Computed values

## ErTiSi (P4/nmm), ε_biax = +2.4% in the (110) plane
WC results
magnetic moment: 0.91 μB/atom

## W2MoSe6 (P-6m2), ε_biax = +1.5% in the (0001) plane
evGW0@r2SCAN results
calculated smallest valence-to-conduction band gap at the same k-point: 1.895 eV

## PuF3 (P6_3/mmc), +1.6% uniaxial deformation along [11-20]
HSE06 results
maximum spin magnetic moment on a single atom: 4.452 μ_B

## Hf4Pt3Au (Pm)
HSE06 results
volume per atom: 19.0 Å³ per atom

## Pb3AsClBr2 (P4/mmm)
LDA results
Poisson's ratio (Hill): 0.302
polycrystalline longitudinal sound velocity: 3.248 km s⁻¹
transverse sound velocity vt of the polycrystalline aggregate: 1.730 km s⁻¹
θD^el: 183.2 K

## Hf2Mo2C3 (R-3m)
PET-OMat-S (machine-learned potential) results
heat of formation: -0.28 eV/atom

## Rb3ReO4 (Imm2), -1.2% uniaxial deformation along [001]
AM05 results
volume per atom: 22.6 Å³ per atom

## Sn2ZnS3 (I4/mmm)
HSE06 results
remark: doubtful: it includes the strain energy of another functional's geometry
heat of formation: -0.43 eV/atom

## Pt3ZrTeSe7 (P3m1), +3% uniaxial deformation along [11-20]
r2SCAN+D3(BJ) results
lattice parameter along the a axis: 3.785 Å
lattice constant c: 21.68 Å
mass per unit volume: 8.230 g/cm^3
⟨dNN⟩: 2.572 Å
minimum first-shell distance around Se: 2.513 Å
largest Se–ligand distance in the first coordination shell: 2.711 Å

## Hg3Zn5S5Se3 (P3m1), ε_biax = -1% in the (0001) plane
r²SCAN results
lattice parameter along the a axis: 3.951 Å
lattice constant c: 26.89 Å
mass per unit volume: 6.054 g/cm^3
⟨dNN⟩: 2.408 Å
minimum first-shell distance around Zn: 2.316 Å
largest Zn–ligand distance in the first coordination shell: 2.444 Å

## Co2Cu3Pt3 (Pm)
GGA-PBEsol results
volume per atom: 12.7 Å³ per atom

## MgCo6GaC2 (Fm-3m), -3% uniaxial deformation along [111]
BEEF-vdW results
N(E) within ~0.2 eV of EF: 0.652 states/eV per atom
spin polarization around the Fermi energy: -40.14 %
maximum spin magnetic moment on a single atom: 0.221 μ_B

## Co2PtSiGe (Amm2)
GGA-PBEsol results
volume per atom: 13.8 Å³ per atom

## Pt2CuAl4 (C2/m)
HSE06 results
calculated Eg: 0.00 eV

## V5WFe4 (P4/mmm)
GGA-PBEsol results
remark: doubtful
N(E) within ~0.2 eV of EF: 1.141 states/eV per atom
spin polarization around the Fermi energy: 44.07 %

## Co3Cu4 (R3m)
GGA-PBEsol results
mass per unit volume: 9.372 g/cm^3
⟨dNN⟩: 2.451 Å
lattice parameter along the a axis: 2.477 Å
lattice constant c: 43.13 Å
average distance from the Co site to its 12 nearest neighbors: 2.476 Å

## alpha-Ga2O3
GGA-PBEsol results
lattice parameter along the a axis: 5.006 Å
lattice constant c: 13.46 Å
mass per unit volume: 6.394 g/cm^3
⟨dNN⟩: 1.932 Å
d_min(Ga–any atom): 1.932 Å
expt.: a = 4.979, c = 13.429 Å (α (corundum type), 297 K, X-ray diffraction), density 6.4762 g/cm³ (α (corundum type), 297 K, X-ray density)

## Sr2CaNi3O6 (Fmmm)
PBE+U results
lattice parameter along the a axis: 8.891 Å
lattice parameter b: 11.26 Å
lattice constant c: 13.50 Å

## CoPt3Ni4 (Imm2), ε_biax = -1% in the (100) plane
EAM (force field) results
elastic strain energy: 1.172 meV/atom
mean in-plane normal stress in the tension-positive convention: -1.591 GPa

## P (R-3m)
MN12-SX results
calculated Eg: 3.12 eV
expt.: P (black phosphorus): band gap 0.3 eV (layered)

## MnAl (Pm-3m), +1.5% axial strain along [111] at fixed cross-section
TM results
magnetic moment: 0.95 μB/atom

## FeNiSn (F-43m)
WC results
magnetic moment: 1.11 μB/atom

## TiVRh (P2/c), ε_biax = +1.5% in the (001) plane
PET-OMAD-S (machine-learned potential) results
volume per atom: 14.2 Å³ per atom

## C7H5Br2NO2 (P-1), +2% axial strain along [010] at fixed cross-section
r2SCAN+rVV10 results
remark: doubtful
electron effective mass: 5.62 m0

## Co5Ir (P4/mmm), ε_biax = -1.5% in the (001) plane
GGA-PBEsol results
magnetic moment: 1.28 μB/atom

## Nb4C3P (R-3m)
PET-OMat-S (machine-learned potential) results
remark: without LO-TO splitting
highest optical phonon frequency at Γ: 611 cm⁻¹

## KAlSiO4 (I-4), ε_biax = -1.5% in the (001) plane
PET-MAD-S 1.6 (machine-learned potential) results
elastic strain energy: 2.329 meV/atom
mean in-plane normal stress in the tension-positive convention: -1.634 GPa

## Sr2In2O2S3 (C2/m)
r²SCAN results
heat of formation: -1.85 eV/atom

## BaCoSe2O8 (R-3), spiral magnetic structure, 120° turn angle
B1WC results
calculated Eg: 3.39 eV

## Zr3Pt2NiSi3 (Imm2)
TASK results
electron effective mass: 0.97 m0

## RuBC (P21/m)
MACE-MPA-0 (machine-learned potential) results
heat of formation: 0.28 eV/atom

## CsRb2I3Br6 (C2/m)
r²SCAN results
volume per atom: 39.1 Å³ per atom